First-principles data

r2SCAN shifted to the HSE06 gap predicts that SrIn2N2 (P6_3/mmc) has a refractive index perpendicular to the c axis at 589 nm of 3.00 and a c-axis refractive index at 589 nm of 3.04.
DFT-r2SCAN predicts that MgTa4Se8 (C2/m) has a formation energy relative to the convex hull of 52 meV/atom, an E_coh of 5.12 eV atom⁻¹, a density ρ of 7.94 g/cm³ and a ΔEf with SOC of -0.982 eV atom⁻¹.
r2SCAN+rVV10 predicts that the Mössbauer hyperfine parameters of 119Sn in KSnI2Br (P2_1/m) has a Sn isomer shift relative to CaSnO3 or SnO2 of 3.85 mm/s, a tin quadrupole splitting Δ of 0.54 mm/s, a tin electric field gradient (Vzz) of -6.57 ×10²¹ V/m² and an asymmetry parameter η of the Sn EFG tensor of 0.06.
DFT-r2SCAN predicts that PrGa2 (P6/mmm) has a N(EF) of 0.41 per eV per atom.
r2SCAN+rVV10 gives In4SnBi4 (I4/m) an unscreened Drude plasma frequency ħω_p of 6.25 eV, a smallest principal Drude plasma energy ħω_p of 6.14 eV, a lowest plasmon excitation energy of 12.73 eV, a −ε′/ε″ (633 nm) of 1.1, a solar absorptivity of the opaque material of 19 % and a luminous transmittance of a 10 nm thick film of 13 %.
DFT-r2SCAN predicts that Hf2ZrV9 (R-3m) has a calculated fundamental gap including spin–orbit effects of 0.00 eV.
r2SCAN+rVV10 predicts that Tl5PaSe5 (C2/m) has a formation energy relative to the convex hull of 33 meV/atom, an E_coh of 3.69 eV atom⁻¹, a density ρ of 7.79 g/cm³ and a ΔEf with SOC of -0.712 eV atom⁻¹.
DFT-r2SCAN gives CaCo6Sb4 (P-6m2) a mean Ca Bader volume of 13.0 Å^3, a mean Co Bader volume of 13.3 Å^3 and a mean Sb Bader volume of 21.9 Å^3.
DFT-r2SCAN predicts that Ca3YPd4 (P4/mmm) has a formation energy per atom of -0.74 eV atom⁻¹.
DFT-r2SCAN gives Zr2TiNi3PdAs4 (Pm) a N(EF) of 0.18 per eV per atom.
DFT-r2SCAN gives Hf4GaP (P4/mcc) an ε2 at 0.5 eV excluding the intraband (Drude) term of 57, an ε2 at 0.75 eV excluding the intraband (Drude) term of 36, an ε2 at 1 eV excluding the intraband (Drude) term of 27, an ε2 at 1.25 eV excluding the intraband (Drude) term of 24, an ε2 at 1.5 eV excluding the intraband (Drude) term of 22 and an ε2 at 2 eV excluding the intraband (Drude) term of 18.
DFT-r2SCAN predicts that Fe3PdP2 (Pmc2_1) has a relative change in magnetic moment per unit volumetric strain, (dM/M)/(dV/V) of 1.41 and an incompressibility K of 180 GPa.
DFT-r2SCAN gives Y7Ir3 (P6_3mc) a (ρλ)_max (worst transport axis) of 81.9 ×10⁻¹⁶ Ω m².
DFT-r2SCAN gives WFe2Rh5 (I4/mmm) a nearest-neighbour Fe–Rh distance of 2.58 Å, a nearest-neighbour spacing d(Rh–Rh) of 2.69 Å and a nearest-neighbour W–Rh distance of 2.69 Å.
DFT-r2SCAN gives Cu5Zn4Al (P4/mmm) an elastic constant C11 of 150 GPa, an elastic constant C12 of 132 GPa, an elastic constant C13 of 128 GPa, an elastic constant C33 of 150 GPa, an elastic constant C44 of 103 GPa and an elastic constant C66 of 104 GPa.
DFT-r2SCAN predicts that filled skutterudite BaRu4P12 has a mean Ba Bader volume of 20.6 Å^3, a mean Ru Bader volume of 15.3 Å^3 and a mean P Bader volume of 15.6 Å^3.
r2SCAN+U predicts that CdPuF6 (R-3m) has a mean atoms-in-molecules (AIM) charge on Cd of 1.58 e, a mean atoms-in-molecules (AIM) charge on Pu of 2.79 e and a mean atoms-in-molecules (AIM) charge on F of -0.73 e.
DFT-r2SCAN predicts that Y6UO12 (R-3) has an elastic constant C15 of 5.3 GPa.
DFT-r2SCAN gives La5Al4 (C2/m) an elastic constant C46 of 0.2 GPa.
DFT-r2SCAN gives Ir2ZnGa2 (P4/mbm) a volume of 14.9 A^3/atom.
r2SCAN+U+rVV10 predicts that CsMnICl6 (C2) has a Mn quadrupolar coupling constant CQ (absolute value) of 21.1 MHz, a frequency of the uppermost Mn NQR line of 6.32 MHz, an iodine electric field gradient (Vzz) of -133 ×10²¹ V/m², an asymmetry parameter η of the I EFG tensor of 0.97, an I quadrupolar coupling constant CQ (absolute value) of 2213 MHz and a frequency of the uppermost I NQR line of 588 MHz.
r2SCAN+U predicts that MgZnNiMnTi4O12 (P1) has a mean Mg Bader volume of 4.7 Å^3, a mean Zn Bader volume of 8.9 Å^3, a mean Ni Bader volume of 9.0 Å^3, a mean Mn Bader volume of 9.5 Å^3, a mean Ti Bader volume of 6.9 Å^3 and a mean O Bader volume of 12.4 Å^3.
DFT-r2SCAN predicts that the Mössbauer hyperfine parameters of 155Gd in Gd3MnAlS7 (P6_3) has a Gd IS (vs. SmPd3 source) of 0.58 mm/s, a quadrupolar coupling constant at the Gd nucleus of -4.91 mm/s, a gadolinium electric field gradient (Vzz) of -11.2 ×10²¹ V/m² and an asymmetry parameter η of the Gd EFG tensor of 0.32.
DFT-r2SCAN predicts that SrAg9Al2 (I41/amd) has a number of electrons in occupied 4d states per Ag atom of 9.8, a barycentre of the filled part of the Ag 4d band referenced to the Fermi energy of -5.11 eV, a number of electrons in occupied 3p states per Al atom of 2.7 and a barycentre of the filled part of the Al 3p band referenced to the Fermi energy of -3.22 eV.